First-principles data

F on O's site next to interstitial H in β-Ga2O3 in C2/m (charge 0, at a 3-fold site of O, C1 symmetry, local vibrational mode: the 2nd highest of 3, mainly a stretch of Ga-H) was studied in r²SCAN, where its harmonic wavenumber equals 1341 cm-1 and its harmonic wavenumber (D in place of the defect's H) equals 982 cm-1.
Within harmonic transition-state theory on optB88-vdW//rev-vdW-DF2, the CH₃CHO* → CH₃CO* + H* step on the Si-terminated IrSi(011) slab (axes b < a < c) (remark: the same calculation in rev-vdW-DF2 missed its lab check on barriers) is found to have a log10 of the forward rate constant in s⁻¹ (200 °C) of 7.8, a log10 of the forward rate constant in s⁻¹ (300 °C) of 8.8, a log10 of the forward rate constant in s⁻¹ (400 °C) of 9.4, a log10 of the backward rate constant in s⁻¹ (300 °C, per site at unit coverages) of 7.2 and a log10 of the reaction probability per collision from the gas (300 °C) of 0.0.
the reaction cyclo[C(CH2CH3)CH2CH2CHCH]* → EtCpH* + H* on Ir(111) (EtCpH: 1-ethylcyclopentadiene) was studied in RPBE//rev-vdW-DF2 (remark: not checked against measurements), where its reaction energy (each species adsorbed separately) equals -0.41 eV.
An H atom (neighbours In at 1.85 Å (which has 5 O), In at 2.14 Å (4 O); nearest O at 2.56 and 2.78 Å) at an O vacancy holding one H (charge -1; as H on metal; the missing O was bonded to 3 In; nearest metals In at 2.1 Å, In at 2.1 Å, In at 3.1 Å, In at 3.6 Å and Ga at 3.7 Å) in amorphous In-Ga-Zn oxide (In:Ga:Zn = 10:1:1) was studied in r²SCAN (remark: such values missed their lab check, which had only other elements; a learned potential made the glass; it may ionize in a larger cell; metals trap two of the electrons, and in HSE06 such forms are almost never as stable as charge +1; includes a lasting rearrangement of the glass), where its quadrupole coupling C_Q of ²H equals 0.038 MHz and its field-gradient asymmetry η equals 0.52.
Within r2SCAN+rVV10, a shorted capacitor of tetragonal (P4mm) PbTiO3 (001) between Co-ended CoAl(001) electrodes (17 cation planes thick, ending in TiO2, CsCl-type CoAl strained to fit the film, abrupt single-domain model, planes counted from the interface that the polarization points away from) (remark: not checked against measurements) is found to have a mean cation Bader charge in cation plane 13 of 2.30 e, a mean cation Bader charge in cation plane 14 of 1.43 e, a mean cation Bader charge in cation plane 15 of 2.30 e, a mean cation Bader charge in cation plane 16 of 1.43 e and a mean cation Bader charge in cation plane 17 of 1.98 e.
Within rev-vdW-DF2, dissociation of cyclo[CH₂CH₂CH₂CH₂CH]* into cyclo[CH₂CH₂CH₂CHCH]* and H* on the Ni-terminated (100) slab of δ-Ni₂Si (b < a < c) is found to have a C-H distance in the transition state (breaking bond) of 1.45 Å, a magnitude of the transition state's imaginary frequency (rigid slab) of 669 cm-1, a net Bader charge on the adsorbate in the transition state of -0.09 e and a zero-point correction to the forward barrier of -0.10 eV.
An O atom (bonded to 1 In, 1 Ga and 1 Zn; 3.40 Å from the defect) at an O vacancy (charge +2; the missing O was bonded to 1 In and 2 Ga; nearest metals In at 2.5 Å, Ga at 2.6 Å, Ga at 2.8 Å, Zn at 3.3 Å and Zn at 3.3 Å) in amorphous InGaZnO₄ with a low mass density of 4.75 g cm⁻³ was studied in r²SCAN (remark: such values missed their lab check; a learned potential made the glass), where its quadrupole coupling C_Q of ¹⁷O equals 6.20 MHz and its field-gradient asymmetry η equals 0.42.
Within PBE0-D3(BJ)//ωB97X-D3(BJ), the gas-phase ion-pair formation e⁻ + SnHBr2 → SnBr2⁺ + H⁻ + e⁻ (remark: not checked against measurements) is found to have a thermochemical threshold energy at 0 K of 9.88 eV.
The etch step (*O)3ZrF + H2O(g) → (*O)2ZrF(OH)···*OH (H2O adding across the Zr-O back bond; Zr in place of the reacting Si atom) on hydroxylated α-cristobalite SiO₂(101) (4.9 OH/nm², single silanols) (1.63 nm² cell) was studied in HSE06-D3(BJ)//r2SCAN+rVV10 (remark: r2SCAN+rVV10 missed its lab check on barriers), where its activation barrier (from the adsorbed state) equals 0.84 eV, its transition-state energy (relative to the separated reactants) equals -0.13 eV and its reverse barrier equals 0.13 eV.
Within ωB97M(2)//PBE0-D3(BJ), gaseous [WEt5]2 (remark: a ground state's spin is unsure) is found to have an energy of the triplet relative to the singlet of 5.3 kJ/mol.
Within r2SCAN + Landauer transport, the θ-CuAl₂ (101)[010] symmetric tilt grain boundary with Cl replacing Cu (1.08 solute atoms per nm²) (remark: this method missed its lab check on pure metals' clean boundaries; a lower structure of the clean boundary exists) is found to have a specific resistance added to the clean boundary's of 0.198 fΩ m², a specific resistance of 0.868 fΩ m², a mean electron reflection probability of 45.9 % and a Landauer conductance per area of 0.5286 ×10¹⁵ S/m².
the gas-phase ion-pair formation e⁻ + InCl2(NMe2) → InCl(NMe2)⁺ (as loosely held pieces) + Cl⁻ + e⁻ was studied in ωB97M-V//ωB97X-D3(BJ) (remark: not checked against measurements), where its thermochemical threshold energy at 0 K equals 5.47 eV.
A pair made of substitutional B and a C interstitial in elemental silicon (charge 0, spin 1/2, about C2v symmetry, nucleus: Si with 1 C at 1.87 Å and 3 Si at 2.34 to 2.44 Å, 1.87 Å from the atom with the most spin, mean of 2 alike) was studied in HSE (remark: the isotropic part lacks core polarization), where its isotropic ²⁹Si hyperfine coupling a equals 28.8 MHz and its axial ²⁹Si hyperfine coupling b (A∥ = a + 2b) equals 0.66 MHz.
Within PBEsol on HSE06 geometries, a Cr-for-Al substitution in sapphire (aluminum(III) oxide) (charge 0, spin 3/2, about C3 symmetry, nucleus: Al with 6 O at 1.84 to 1.98 Å, 3.26 Å from the atom with the most spin, mean of 3 alike) is found to have a quadrupole coupling eQVzz/h of ²⁷Al of 2.08 MHz and a net spin on the atom (in its Voronoi cell) of 0.003 electrons.
Within transition-state theory on optB88-vdW//r2SCAN+rVV10, the reaction MoF6 → MoF5* + F* at a full inhibitor layer of pyridine (bound by pyridine → C5H4N* + ½ H2; 4.7 per nm²) on bare (110) face of tungsten (1.48 nm² cell, gas at 10 Pa) (remark: not checked against measurements; each molecule is taken to wait as the bound ion; from a constrained structure, not a true saddle; other bonds change too; the inhibitors move aside, over an unknown barrier; the top may be a constrained point on the way into the layer; with estimated vibrations) is found to have a log10 of the reverse rate constant in s⁻¹ (400 °C) of 10.3.
the gas-phase dissociation PHMe → PH + CH3 was studied in ωB97M-V//ωB97X-D3(BJ) (remark: not checked against measurements), where its bond dissociation energy at 0 K equals 2.92 eV.
Within RPBE//rev-vdW-DF2, the reaction CHC(CH)N* → CHCCH* + N* on Si-terminated CoSi2(111) precovered with 16.1 Si per nm² (1.12 nm² cell) (remark: the surface itself rearranges; the products may have a lower form, or attract) is found to have a reverse activation barrier from the separately adsorbed products of 1.25 eV.
Within HSE06 on r2SCAN geometries, bulk InP (F-43m) in which 3.7% of the indium sites are occupied by magnesium (impurity density 7.3×10²⁰ cm⁻³) (periodic array of neutral dopants, at the undoped r2SCAN+rVV10 lattice, no spin-orbit coupling) (remark: not checked against measurements) is found to have a dopant scattering potential for holes (rms matrix element times cell volume, between states 0.62 Å⁻¹ apart and 0.28 eV from the band edge) of 7 eV Å³.
Within ωB97M-V//ωB97X-D3(BJ), the gas-phase dissociation MoMeCl2⁺ → MoMeCl + Cl⁺ (remark: not checked against measurements) is found to have a dissociation energy at 0 K of 8.60 eV.
Within LAK + Boltzmann transport with a constant relaxation time, CaRu2Ge2 in I4/mmm (r2SCAN structure) (remark: the same calculation in r2SCAN missed its lab check on Hall coefficients for a constant mean free path; so anisotropic that a polycrystal's value can lie far from the mean) is found to have an ordinary weak-field Hall coefficient at 295 K (negative if electron-like) (field along a) of -9.48 ×10⁻¹⁰ m³/C, an ordinary weak-field Hall coefficient at 295 K (negative if electron-like) (field along c) of 2.48 ×10⁻¹⁰ m³/C and an ordinary weak-field Hall coefficient at 295 K (negative if electron-like) (averaged over directions) of -5.50 ×10⁻¹⁰ m³/C.
W on Mo's site in 2H-MoSe2 in P63/mmc (in the growth that favours it most, with chemical potentials relative to the elements of 0 eV for W and -0.42 eV for Mo) was studied in r2SCAN+rVV10 with HSE06 band edges (remark: not checked against measurements), where its formation energy with Fermi level at valence band top (charge 0) equals -0.01 eV and its formation energy with Fermi level in mid gap equals -0.01 eV.
Within RPBE//rev-vdW-DF2, Al/Co-terminated CoAl(110) with adsorbed CH₃N(C)CH₃ (remark: the same calculation in rev-vdW-DF2 missed its lab check) is found to have a formation energy (against CH4(g), NH3(g) and H2(g)) of 3.21 eV.
Within ωB97M-V//ωB97X-D3(BJ), the gas-phase reaction e + AsCl₂(SH) → AsCl(SH) + Cl⁺ + 2e (remark: not checked against measurements) is found to have a thermochemical threshold energy at 0 K of 16.12 eV.
Within PBEsol with a finer k-mesh on r2SCAN+rVV10 geometries, (001)-oriented polar orthorhombic Hf₀.₅Zr₀.₅O₂ (space group Pca2_1) between short-circuited titanium-terminated TiN(111) electrodes (8 cation planes thick, ordered alloy, rock-salt TiN strained to fit the film, abrupt single-domain model, polarization counted from cubic fluorite, with 1/2 N added for each outermost cation at its top interface, at the bottom electrode) (remark: the same calculation in r2SCAN+rVV10 missed its lab check; a band edge is near the Fermi level in r2SCAN+rVV10, so carriers may spill into the film; includes any change in the interface's bonding) is found to have a change in the electron barrier on polarization switching (pointing away from the electrode minus toward it) of 0.28 eV.